Calculated properties

1. SrMgO$_4$ (C2, monoclinic): AM05 CBM effective mass 1.37 m0
2. BeZnS$_2$ (I$\bar{4}$2d, tetragonal): SG4 CBM effective mass 0.38 m0
3. GaAl$_2$As$_2$Bi (Cm, monoclinic): DFT-r2SCAN CBM effective mass 0.06 m0
4. SrZnWO$_5$ (C2/c, monoclinic): r2SCAN+D3(BJ)-ATM (remark: doubtful) CBM effective mass 1.21 m0
5. LiZn$_2$AlO$_4$ (I$\bar{4}$2m, tetragonal): TASK CBM effective mass 0.39 m0
6. MgPb3Sn2Te6 (P3m1): DFT-HSE06 (remark: doubtful) CBM effective mass 0.17 m0
7. Mg3Sn3Zn2O8 (P4mm): DFT-PBEsol CBM effective mass 0.34 m0
8. In$_3$GaAs$_3$Sb (R3m, rhombohedral): HISS CBM effective mass 0.04 m0
9. Ba$_2$AgAs (R3m, rhombohedral): DFT-r2SCAN CBM effective mass 0.41 m0
10. Ba2Ga4Se3STe4 (Pm): DFT-PBEsol CBM effective mass 0.33 m0
11. Ca2WSe5 (C2): DFT-r2SCAN (remark: doubtful: two programs disagree under PBEsol) CBM effective mass 1.41 m0
12. Cd$_2$HgZn$_3$Te$_6$ (P3m1, trigonal): vdW-DF-C09 CBM effective mass 0.06 m0
13. CdMg$_3$ZnSTe$_4$ (Cm, monoclinic): DFT-PBEsol CBM effective mass 0.15 m0
14. Ba$_4$AsCl$_5$ (Immm, orthorhombic): mTASK CBM effective mass 0.58 m0
15. Ba$_2$TiPdO$_6$ (Fm$\bar{3}$m, cubic): rSCAN (remark: doubtful) CBM effective mass 0.35 m0
16. BeCdSi$_2$P$_4$ (I$\bar{4}$, tetragonal): r2SCAN+D3(BJ) CBM effective mass 0.34 m0
17. KAgNaIrH$_6$ (F$\bar{4}$3m, cubic): DFT-r2SCAN CBM effective mass 0.53 m0
18. SrCaAg4S4 (C2/m): SCAN CBM effective mass 0.19 m0
19. Na$_2$MgZrTe$_4$ (P2/m, monoclinic): r2SCAN+D3(BJ) (remark: doubtful) CBM effective mass 0.33 m0
20. ordered Sn$_{0.5}$Si$_{0.5}$O$_2$ (Pnc2, orthorhombic): DFT (LDA) CBM effective mass 0.28 m0
21. Sr$_2$Ca$_2$Zn$_2$Bi$_3$As (Cm, monoclinic): DFT-r2SCAN CBM effective mass 0.08 m0
22. Ba$_2$Ag$_2$SeTeF$_2$ (P4mm, tetragonal): DFT-r2SCAN CBM effective mass 0.32 m0
23. HgSnCl6 (R-3): DFT-HSE06 CBM effective mass 0.45 m0
24. CsRb$_2$LaI$_6$ (R3, rhombohedral): rev-vdW-DF2 (remark: doubtful) CBM effective mass 3.28 m0
25. ordered Mg$_{0.5}$Zn$_{0.5}$O (R3m, rhombohedral), (0001)-plane biaxial strain: -1%: DFT (LDA) CBM effective mass 0.26 m0
26. AgGaSeTe (Cc, monoclinic): DFT-PBEsol (remark: doubtful: the gap is so narrow that the bands may be inverted) CBM effective mass 0.04 m0
27. PtZnSi$_4$N$_4$ (P4$_2$/mcm, tetragonal): optB86b-vdW CBM effective mass 1.54 m0
28. ordered In$_{0.25}$Al$_{0.75}$Sb (P$\bar{4}$m2, tetragonal), at the lattice parameters of GaAl$_3$Sb$_4$: DFT (LDA) CBM effective mass 0.33 m0
29. Sc2InAlN4 (Cm): mBEEF CBM effective mass 0.54 m0
30. Li$_3$SbSe$_3$S (Cm, monoclinic): DFT-r2SCAN (remark: doubtful) CBM effective mass 0.75 m0
31. Li$_2$GeSe$_3$ (Imm2, orthorhombic): DFT-HSE06 CBM effective mass 0.35 m0
32. Na$_2$AgScCl$_6$ (R$\bar{3}$, rhombohedral): DFT (LDA) CBM effective mass 1.35 m0